Computed values

Q: What does r2SCAN meta-GGA give for La2CrO6 (space group C2/c, no. 15)?
A: The crystal density is 5.51 g/cc, the energy relative to competing phases is -91 meV atom⁻¹ and the cohesion energy is 6.19 eV per atom.

Q: What does r2SCAN meta-GGA give for CaAs2O6 (space group P-31m)?
A: The crystal density is 4.59 g/cc and the cohesion energy is 4.70 eV per atom.

Task: estimate the r2SCAN meta-GGA result for Ce2FeO5 (space group Pnma, no. 62).
Answer: crystal density 6.02 g/cc, energy relative to competing phases 57 meV atom⁻¹ and cohesion energy 6.44 eV per atom

Task: estimate the r2SCAN+rVV10 result for Zn2TeSe (space group P3m1).
Answer: crystal density 5.54 g/cc, energy relative to competing phases 36 meV atom⁻¹ and cohesion energy 2.79 eV per atom

Q: What does r2SCAN+rVV10 give for HfGeTe3 (space group Pnma)?
A: The crystal density is 6.65 g/cc, the energy relative to competing phases is 40 meV atom⁻¹ and the cohesion energy is 4.23 eV per atom.

Q: What does DFT (PBEsol) give for Zr5GeSb3 (space group P63/mcm)?
A: The crystal density is 8.03 g/cc, the energy relative to competing phases is -34 meV atom⁻¹ and the Fermi-level density of states is 0.49 per eV per atom.

Task: estimate the r2SCAN meta-GGA result for RhPt3 (space group I4/mmm, no. 139).
Answer: crystal density 19.06 g/cc, energy relative to competing phases -2 meV atom⁻¹, cohesion energy 5.62 eV per atom and Fermi-level density of states 1.26 per eV per atom

Q: What does r2SCAN meta-GGA give for AgCd2GaO4 (space group I-42m, no. 121)?
A: The crystal density is 6.53 g/cc, the energy relative to competing phases is 81 meV atom⁻¹ and the cohesion energy is 3.64 eV per atom.

Task: estimate the r2SCAN meta-GGA result for AgIn5Te8 (space group P-42m, no. 111).
Answer: crystal density 5.61 g/cc, energy relative to competing phases -3 meV atom⁻¹ and cohesion energy 2.79 eV per atom

Task: estimate the r2SCAN meta-GGA result for SrWN3 (space group C2/m, no. 12).
Answer: crystal density 6.86 g/cc, energy relative to competing phases 71 meV atom⁻¹ and cohesion energy 5.63 eV per atom

Q: What does r2SCAN meta-GGA give for CsCl-type LaIn?
A: The crystal density is 6.80 g/cc, the energy relative to competing phases is 18 meV atom⁻¹, the cohesion energy is 3.81 eV per atom and the Fermi-level density of states is 0.42 per eV per atom.

Q: What does r2SCAN+U give for FePtO4 (space group I4_1md, no. 109)?
A: The crystal density is 8.14 g/cc, the energy relative to competing phases is 30 meV atom⁻¹ and the Fermi-level density of states is 0.22 per eV per atom.

Task: estimate the r2SCAN+U result for La2MgMnO6 (space group R-3).
Answer: crystal density 6.45 g/cc and energy relative to competing phases -76 meV atom⁻¹

Q: What does r2SCAN meta-GGA give for Zr3ZnS (space group Cmcm, no. 63)?
A: The crystal density is 6.25 g/cc, the energy relative to competing phases is 7 meV atom⁻¹, the cohesion energy is 5.17 eV per atom and the Fermi-level density of states is 0.85 per eV per atom.

Q: What does rev-vdW-DF2 give for Al2TeSe2 (space group I4_1md, no. 109)?
A: The crystal density is 3.99 g/cc and the energy relative to competing phases is -7 meV atom⁻¹.

Task: estimate the r2SCAN meta-GGA result for Sr2PdSi3 (space group P6/mmm, no. 191).
Answer: crystal density 4.39 g/cc, energy relative to competing phases -66 meV atom⁻¹, cohesion energy 4.32 eV per atom and Fermi-level density of states 0.33 per eV per atom

Task: estimate the r2SCAN+rVV10 result for Rh2InAs (space group P2_1/c, no. 14).
Answer: crystal density 9.79 g/cc, energy relative to competing phases 1 meV atom⁻¹, cohesion energy 4.88 eV per atom and Fermi-level density of states 0.41 per eV per atom

Q: What does r2SCAN meta-GGA give for Zr2TcRu (space group Fm-3m, no. 225)?
A: The crystal density is 9.10 g/cc, the energy relative to competing phases is -11 meV atom⁻¹, the cohesion energy is 6.58 eV per atom and the Fermi-level density of states is 0.41 per eV per atom.

Task: estimate the r2SCAN meta-GGA result for La3TlC (space group Pm-3m, no. 221).
Answer: crystal density 7.29 g/cc, energy relative to competing phases -1 meV atom⁻¹, cohesion energy 4.72 eV per atom and Fermi-level density of states 0.55 per eV per atom

Q: What does optB86b-vdW give for MgSn(CO3)2 (space group R-3, no. 148)?
A: The crystal density is 3.80 g/cc and the energy relative to competing phases is 45 meV atom⁻¹.

Q: What does r2SCAN meta-GGA give for Mg3MoO6 (space group R-3, no. 148)?
A: The crystal density is 4.07 g/cc, the energy relative to competing phases is 61 meV atom⁻¹ and the cohesion energy is 5.40 eV per atom.

Task: estimate the r2SCAN+rVV10 result for Dy2CF2 (space group P-3m1, no. 164).
Answer: crystal density 8.59 g/cc and energy relative to competing phases -100 meV atom⁻¹

Q: What does r2SCAN meta-GGA give for Ca3NiGe3 (space group C2/m, no. 12)?
A: The crystal density is 4.32 g/cc, the energy relative to competing phases is 8 meV atom⁻¹, the cohesion energy is 3.90 eV per atom and the Fermi-level density of states is 0.36 per eV per atom.

Task: estimate the r2SCAN+rVV10 result for In3Se2 (space group R-3m, no. 166).
Answer: crystal density 5.55 g/cc, energy relative to competing phases 134 meV atom⁻¹, cohesion energy 3.06 eV per atom and Fermi-level density of states 0.14 per eV per atom